With r2SCAN+U, we obtain for SrFeOsO6 (P312) a permittivity at 633 nm (ε1) of 6.2 and a permittivity at 633 nm (ε2) of 1.8.

With DFT-r2SCAN, we obtain for LaPd2Zn2 (C2/m) a resistivity times mean free path along worst axis of 19.0 ×10⁻¹⁶ Ω m².